Simulation summary

Crystal  Space group  Method  Average distance from the Cu site to its 5 nearest neighbors [Å]
SnCu<sub>2</sub>BaS<sub>2</sub>Se<sub>2</sub>  C2, monoclinic  DFT (PBEsol)  2.473